## HfCp(NMe2)3 adsorbed on bare TiN(100), coverage 0.86 per nm², intact
vdW-DF2 results
remark: the same calculation in r2SCAN+rVV10 missed its lab check
E_slab+ads − E_slab − E_ads,free: -1.11 eV

## GaCl3 adsorption on OH- and H-covered Si(100)-2×1, one OH and one H per dimer, all OH on the same side of the row, coverage 0.85 per nm², intact
RPBE-D3//r²SCAN+rVV10 results
remark: not checked against measurements; counts from the monomer, though the vapour can be largely dimers
E_slab+ads − E_slab − E_ads,free: -1.19 eV

## CH3F adsorbed on α-cristobalite SiO2(101) with 4.9 single silanols per nm², coverage 0.61 per nm², intact
r²SCAN+rVV10 results
remark: this method missed its lab check
E_slab+ads − E_slab − E_ads,free: -0.43 eV

## HfCl4 on non-crystalline Si3N4 with surface densities of 4.3 NH2 and 4.3 NH per nm², coverage 0.86 per nm², intact
CCSD(T)-corrected RPA+rSE//r²SCAN+rVV10 results
remark: not checked against measurements; one small patch, and a learned potential made the glass; the surface is metastable, as it has a lower form
E_slab+ads − E_slab − E_ads,free: -2.04 eV

## tBuNH2 adsorbed on fluorinated α-Al2O3(0001), with 15.3 bridging F per nm², coverage 0.73 per nm², intact
HSE06-D3//r²SCAN+rVV10 results
remark: not checked against measurements
E_slab+ads − E_slab − E_ads,free: -0.41 eV

## SiH3(NMe2) adsorbed on Ge(100)-(2×1), with one Cl on each dimer atom, coverage 0.78 per nm², intact
HSE06-D3//r²SCAN+rVV10 results
remark: not checked against measurements; at best metastable, as a reacted form is lower in r2SCAN+rVV10
E_slab+ads − E_slab − E_ads,free: -0.35 eV

## SF4(ads) on clean Cu(111), coverage 1.14 per nm², intact
vdW-DF2 results
remark: the same calculation in r2SCAN+rVV10 missed its lab check
E_slab+ads − E_slab − E_ads,free: -0.28 eV

## GaCl3 adsorbed on a bare anatase TiO2(101) slab, coverage 0.86 per nm², intact
HSE06-D3//r²SCAN+rVV10 results
remark: not checked against measurements; counts from the monomer, though the vapour can be largely dimers
E_slab+ads − E_slab − E_ads,free: -2.33 eV

## adsorbed COS on a bare monoclinic HfO2 (-111) surface, coverage 0.76 per nm², intact
r²SCAN+rVV10 results
remark: not checked against measurements
E_slab+ads − E_slab − E_ads,free: -1.44 eV

## SiHF3 adsorbed on the Mo (111) facet
optB88-vdW//rev-vdW-DF2 results
remark: the same calculation in rev-vdW-DF2 missed its lab check; some starts fell apart, so it may be short-lived
chemisorption or physisorption energy (negative if bound): -0.39 eV
ΔE_f (vs. HF(g), SiH4(g), H2(g)): -4.46 eV

## adsorbed MoCl5 on tetragonal MoSi2(112) (Si termination, 7.3 H/nm² preadsorbed), 1.24 nm² cell
r²SCAN+rVV10//rev-vdW-DF2 results
remark: the same calculation in rev-vdW-DF2 missed its lab check on clean surfaces; the layer rearranges into a higher form than its reference, and a lower one may exist; it may split as it lands
chemisorption or physisorption energy (negative if bound): -2.97 eV

## clean Si-Co-Si trilayer-terminated CoSi2(111) with adsorbed SiH2, coverage 0.91 per nm², intact
RPBE results
remark: not checked against measurements
E_slab+ads − E_slab − E_ads,free: -3.08 eV

## Si2H6 on amorphous InGaZnO4 with 6.9 OH/nm², coverage 0.86 per nm², intact
ωB97M-V//r²SCAN+rVV10 results
remark: not checked against measurements; one small patch, and a learned potential made the glass; the surface is metastable, as it has a lower form; at best metastable, as a reacted form is lower in r2SCAN+rVV10
E_slab+ads − E_slab − E_ads,free: -0.57 eV

## B2H6 adsorbed on the clean RuAl(110) surface, coverage 1.00 per nm², intact
RPBE results
remark: the same calculation in r2SCAN+rVV10 missed its lab check; at best metastable, as a reacted form is lower in r2SCAN+rVV10
E_slab+ads − E_slab − E_ads,free: -0.10 eV

## O2/C54-TiSi2(111) (Si-terminated)
RPBE//rev-vdW-DF2 results
remark: the same calculation in rev-vdW-DF2 missed its lab check; some starts fell apart, so it may be short-lived
chemisorption or physisorption energy (negative if bound): -1.80 eV
ΔE_form (ref. H2O(g) and H2(g)): 2.92 eV

## acetylacetone (enol) adsorbed on a free monolayer of MoS2, with one top S in 16 missing, coverage 0.72 per nm², intact
rev-vdW-DF2//r²SCAN+rVV10 results
remark: not checked against measurements
E_slab+ads − E_slab − E_ads,free: -0.52 eV

## RuOF4 adsorbed on the Ru (0001) facet
r²SCAN+rVV10//rev-vdW-DF2 results
remark: the same calculation in rev-vdW-DF2 missed its lab check
chemisorption or physisorption energy (negative if bound): -5.40 eV
formation energy referenced to solid Ru and gas-phase HF, H2O and H2: -0.53 eV

## WF6 adsorbed on a free monolayer of WSe2, coverage 0.66 per nm², intact
HSE06-D3//r²SCAN+rVV10 results
remark: not checked against measurements; the gap nearly closes, so it's sensitive to the cell and method
E_slab+ads − E_slab − E_ads,free: -0.47 eV

## H2O2 on hydroxylated wurtzite ZnO (10-10) with 3.0 on-top OH, 3.0 bridging OH and 3.0 co-adsorbed H2O molecules per nm², coverage 0.75 per nm², intact
ωB97M-V//r²SCAN+rVV10 results
remark: not checked against measurements
E_slab+ads − E_slab − E_ads,free: -0.76 eV

## SiCl2I2 adsorbate on the Si termination of TiSi(210) (axis convention b < c < a)
r²SCAN+rVV10//rev-vdW-DF2 results
remark: the same calculation in rev-vdW-DF2 missed its lab check; an adsorbate has partly split; some starts fell apart, so it may be short-lived
chemisorption or physisorption energy (negative if bound): -1.94 eV
E_f (vs. HCl(g), SiH4(g), HI(g), H2(g)): -4.92 eV

## HfBr3 adsorbate on the Si termination of HfSi(210) (axis convention b < c < a)
optB88-vdW//rev-vdW-DF2 results
remark: the same calculation in rev-vdW-DF2 missed its lab check
chemisorption or physisorption energy (negative if bound): -3.98 eV
formation energy (reference species: Hf(s), HBr(g), H2(g)): -6.74 eV

## Ni(acac)2 adsorbed on Ni/Si-terminated NiSi(111) precovered with 1.3 acac per nm², 1.54 nm² cell, acac: acetylacetonate
RPBE//rev-vdW-DF2 results
remark: the same calculation in rev-vdW-DF2 missed its lab check on clean surfaces
chemisorption or physisorption energy (negative if bound): 0.88 eV

## atomic Cl adsorbed on AlN(0001), with three F for every four top Al atoms, coverage 1.00 per nm²
r²SCAN+rVV10 results
remark: not checked against measurements; the slab has an unscreened polarization field; a bond of the surface opens
E_slab+ads − E_slab − E_ads,free: -1.76 eV
adsorption energy with respect to 1/2 Cl2(g): -0.45 eV

## adsorbed HI species on the N-terminated (10-11) facet of ε-phase TaN
RPBE//rev-vdW-DF2 results
remark: the same calculation in rev-vdW-DF2 missed its lab check; some starts fell apart, so it may be short-lived
chemisorption or physisorption energy (negative if bound): -0.52 eV